When a neutral Ti vacancy (next to 6 Al and 6 Ti) in Ti2Al in P-62m (36-atom cell, Al-rich) is calculated with SevenNet-l3i5 (machine-learned potential), the defect formation energy is 1.22 eV.
We ran DFT-PBEsol on a neutral tellurium-site vacancy (V_{Te}) (next to 4 Ge and 2 Sn) in ordered Sn0.25Ge0.75Se0.25Te0.75 in Cm (pure-element reservoirs, 48-atom supercell) and found that its defect formation energy is 1.88 eV.
When a neutral tellurium-site vacancy (V_{Te}) (site 3 of 3) in ordered GeS0.375Te0.625 in Cm (pure-element reservoirs, 32-atom supercell) is calculated with DFT (LDA) (remark: doubtful: it includes the strain energy of another functional's geometry), the defect formation energy is 2.15 eV.
When a neutral interstitial boron atom (B_{i}) in Ti3MoSi4 (titanium molybdenum silicide) in Cmc21 (pure-element reservoirs, 32-atom supercell) is calculated with vdW-DF-C09 (remark: doubtful: it includes the strain energy of another functional's geometry), the defect formation energy is 0.99 eV.
When a neutral palladium-site vacancy (V_{Pd}) (site 1 of 4) in Ta2CrPd9 intermetallic in P4/mmm (pure-element reservoirs, 24-atom supercell) is calculated with DFT-r2SCAN, the defect formation energy is 2.11 eV.
We ran BEEF-vdW on a neutral Na interstitial in NaN3 in R-3m (32-atom cell, N-rich) (remark: doubtful: it includes the strain energy of another functional's geometry) and found that its defect formation energy is 2.45 eV.
When a neutral zirconium-site vacancy (V_{Zr}) in Sc2ZrGaN (scandium zirconium gallium nitride) in P4/mmm (pure-element reservoirs, 30-atom supercell) is calculated with mBEEF (remark: doubtful: it includes the strain energy of another functional's geometry), the defect formation energy is 1.36 eV.
When a neutral zinc-site vacancy (V_{Zn}) (4-fold site) in Sr2Pd4Zn3Al intermetallic in P-4m2 (pure-element reservoirs, 30-atom supercell) is calculated with r2SCAN+rVV10, the defect formation energy is 1.33 eV.
We ran DFT-r2SCAN on a neutral zinc-site vacancy (V_{Zn}) (site 1 of 3) in Sr4PdZn3 intermetallic in Pmm2 (pure-element reservoirs, 32-atom supercell) and found that its defect formation energy is 0.76 eV.
When a neutral titanium-site vacancy (V_{Ti}) (site 2 of 3) in LiTi3O6 (lithium titanium oxide) in R3 (pure-element reservoirs, 40-atom supercell) is calculated with DFT (LDA) (remark: doubtful: it includes the strain energy of another functional's geometry), the defect formation energy is 3.56 eV.
We ran DFT-r2SCAN on a neutral Sc-on-Zr antisite in Sc3ZrSb2 in P-4m2 (24-atom cell, from the pure elements) and found that its defect formation energy is -0.28 eV.
When a neutral Pd-on-Ca antisite in CaYRhPd in F-43m (32-atom cell, from the pure elements) is calculated with DFT-r2SCAN, the defect formation energy is 0.77 eV.
We ran DFT (LDA) on a neutral strontium-site vacancy (V_{Sr}) in SrFe2P4 (strontium iron phosphide) in I4/mmm (pure-element reservoirs, 28-atom supercell) (remark: doubtful: it includes the strain energy of another functional's geometry) and found that its defect formation energy is 3.79 eV.
We ran DFT-r2SCAN on a neutral hafnium-on-gallium antisite (Hf_{Ga}) in Hf10Ga6C (hafnium gallium carbide) in P-31m (pure-element reservoirs, 34-atom supercell) and found that its defect formation energy is 2.76 eV.
We ran PET-OMAD-S (machine-learned potential) on a neutral interstitial lithium atom (Li_{i}) in Al2S3 (aluminum sulfide) in R-3 (70-atom supercell, Al-rich conditions) and found that its defect formation energy is -1.61 eV.
When a neutral phosphorus-on-gallium antisite (P_{Ga}) (next to 4 P) in ordered Ga0.75Al0.25P0.75Sb0.25 in R3m (pure-element reservoirs, 32-atom supercell) is calculated with DFT-r2SCAN (remark: doubtful), the defect formation energy is 2.73 eV.
We ran DFT-PBEsol on a neutral nickel-site vacancy (V_{Ni}) (site 1 of 3) in MnFe2CoNi8 intermetallic in P4/mmm (pure-element reservoirs, 48-atom supercell) and found that its defect formation energy is 2.11 eV.
When a neutral arsenic-on-phosphorus antisite (As_{P}) (site 1 of 3) in Al6P3As2Sb in Cm (pure-element reservoirs, 36-atom supercell) is calculated with DFT-PBEsol, the defect formation energy is 0.21 eV.
When a neutral Sn-on-Hf antisite (site 3 of 3) in Hf3SnSSe7 in P3m1 (36-atom cell, from the pure elements) is calculated with DFT (LDA) (remark: doubtful: it includes the strain energy of another functional's geometry), the defect formation energy is 3.51 eV.
We ran r2SCAN+D3(BJ) on a neutral tungsten-site vacancy (V_{W}) (site 1 of 2) in TaW3S8 (tantalum tungsten sulfide) in Imm2 (pure-element reservoirs, 24-atom supercell) and found that its defect formation energy is 6.24 eV.
We ran r2SCAN+SOC on a neutral Nb interstitial in NbTi2Si2C5 in P3m1 (30-atom cell, from the pure elements) (remark: doubtful: the cells may differ in a second way, such as a distortion that only some of them made, so their differences needn't come from the stated change) and found that its defect formation energy is -0.54 eV.
When a neutral Ti vacancy in orthorhombic TiNiSi in Pnma (24-atom cell, from the pure elements) is calculated with r2SCAN+rVV10, the defect formation energy is 3.90 eV.
We ran DFT-PBEsol on a neutral lead-site vacancy (V_{Pb}) (next to 6 Se) in Pb3Se2Te in P-3m1 (pure-element reservoirs, 24-atom supercell) and found that its defect formation energy is 2.16 eV.
We ran DFT-HSE06 on a neutral zinc-site vacancy (V_{Zn}) (next to 1 As, 1 Br and 2 I) in Zn3AsBr2I in Pm (pure-element reservoirs, 28-atom supercell) (remark: doubtful: it includes the strain energy of another functional's geometry) and found that its defect formation energy is 1.90 eV.
We ran DFT-HSE06 on a neutral titanium-on-gallium antisite (Ti_{Ga}) in Ti2GaC (titanium gallium carbide) in R-3m (pure-element reservoirs, 28-atom supercell) (remark: doubtful: it includes the strain energy of another functional's geometry) and found that its defect formation energy is 1.87 eV.
When a neutral zinc-on-titanium antisite (Zn_{Ti}) in ZnTiF6 (zinc titanium fluoride) in Fm-3m (pure-element reservoirs, 32-atom supercell) is calculated with DFT-r2SCAN (remark: doubtful: a reported test of magnetic order or of stability may not show what is said of it), the defect formation energy is 11.62 eV.
We ran rev-vdW-DF2 on a neutral strontium-site vacancy (V_{Sr}) in SrTe2 (strontium telluride) in I4/mcm (48-atom supercell, Te-rich conditions) and found that its defect formation energy is 0.64 eV.
We ran OFR2 on a neutral aluminum-site vacancy (V_{Al}) in AlNbCN in P3m1 (pure-element reservoirs, 36-atom supercell) (remark: doubtful: it includes the strain energy of another functional's geometry) and found that its defect formation energy is 2.18 eV.
We ran r2SCAN+D3(BJ) on a neutral interstitial oxygen atom (O_{i}) in In2Al5AsSb6 in Imm2 (pure-element reservoirs, 28-atom supercell) (remark: doubtful: it includes the strain energy of another functional's geometry) and found that its defect formation energy is -2.18 eV.
When a neutral yttrium-on-aluminum antisite (Y_{Al}) in Y3PdNiCuAl3 in P3 (pure-element reservoirs, 27-atom supercell) is calculated with r2SCAN+rVV10, the defect formation energy is 1.46 eV.
When a neutral scandium-site vacancy (V_{Sc}) (site 2 of 2) in Sc3S4 (scandium sulfide) in I4/mmm (35-atom supercell, Sc-rich conditions) is calculated with DFT-HSE06 (remark: doubtful: it includes the strain energy of another functional's geometry), the defect formation energy is 2.81 eV.
We ran DFT-r2SCAN on a neutral germanium-site vacancy (V_{Ge}) (site 1 of 7) in Ge7S2Te5 in Cm (pure-element reservoirs, 56-atom supercell) and found that its defect formation energy is 0.16 eV.